- m-HfO2, ruthenium on the hafnium site (RuHf), charge -3, spin 1/2, about C1 symmetry, nucleus: Ru with 4 O at 2.02 to 2.13 Å and 1 Hf at 2.67 Å, part of the defect and with the most spin: r2SCAN on HSE06 geometries (remark: not checked against measurements; this charge is never the stable one) CQ(¹⁰¹Ru) -160 MHz
- diamond cubic Si (Fd-3m), ruthenium interstitial defect (Ru_i), charge +1, spin 1/2, about D2d symmetry, nucleus: Ru with 10 Si at 2.44 to 2.77 Å, part of the defect and with the most spin: PBEsol on HSE06 geometries (remark: not checked against measurements) CQ(¹⁰¹Ru) -48.6 MHz
- bixbyite In2O3 (Ia-3), Ru on In's site, charge +2, spin 3/2, on the In site with 6 O at a mean 2.18 Å, about S6 symmetry, nucleus: Ru with 6 O at 1.96 to 1.97 Å, part of the defect and with the most spin: DFT-HSE06 (remark: not checked against measurements) CQ(¹⁰¹Ru) 52.9 MHz, electric field gradient asymmetry parameter 0.00